DFT results

RPBE predicts that interstitial N at the (110) twin boundary in MnP-type NiSi (1.47 solute atoms per nm²) (remark: not checked against measurements) has an energy of segregation from the same kind of site in bulk NiSi to the most stable site (negative if bound) of -0.56 eV.